compound  space group  system  method  mean outward NN displacement Δr around the defect [Å]  greatest distance moved by any host atom [Å]
Mn5Si3-type pentatantalum trisilicide  -  neutral Si vacancy, 32-atom cell  DFT-PBEsol  -0.005  0.253
PtGe2 (platinum digermanide)  Pnnm  neutral Pt vacancy, 24-atom cell  DFT-PBEsol  -0.140  0.202
rocksalt scandium nitride  -  neutral Sc vacancy, 32-atom cell  DFT-PBE  0.127  0.127
Mg2SnSiN4  I-4  neutral Sn vacancy, 32-atom cell  DFT (LDA)  0.252  0.252
Cs2Tl2Cl3F3  R3m  neutral Tl vacancy (site 2 of 2), 30-atom cell  DFT-PBE  0.753  0.877
CsBC7  Amm2  neutral B vacancy, 36-atom cell  DFT-PBEsol  -0.030  0.165
ScYO3  C2/m  neutral Sc vacancy, 30-atom cell  DFT-PBEsol  0.311  0.989
ordered Ge1.5Si1.5N4  R3  neutral Si vacancy, 28-atom cell  DFT-PBEsol  0.150  0.280
ordered Sn0.0625Ge0.9375  P3m1  neutral Ge vacancy (site 3 of 15), 48-atom cell  DFT-PBEsol  -0.451  0.617
TaPt3S2Se6  Pm  neutral Pt vacancy (next to 2 S and 4 Se), 36-atom cell  PBE+D3(BJ)  0.037  0.186
WNi  P4/mmm  neutral W vacancy, 32-atom cell  DFT-PBEsol  -0.035  0.085
CsCl-type SiRu  -  neutral Si vacancy, 32-atom cell  DFT-PBEsol  0.052  0.083